Crystal, Symmetry, Theory, Shear modulus [GPa], Young's modulus [GPa]
monoclinic Lu₆Hf₃N₁₀, C2/m, r2SCAN, 141, 338
NiSnF8, P-1, r2SCAN+rVV10, 20, 50
triclinic BaPbAl₄O₂(BO₃)₄, P1̄, r2SCAN, 26, 67
GeAs, P63/m, r2SCAN, 9, 23
orthorhombic Sr₂Ce₂O₅, Pbam, r2SCAN, 41, 108
triclinic NdYGaAlO₆, P1̄, r2SCAN, 104, 266
trigonal Pt₃CuAg₂, P3̄m1, r2SCAN, 62, 168
rhombohedral As₂Te₃, -, r2SCAN+D4, 21, 52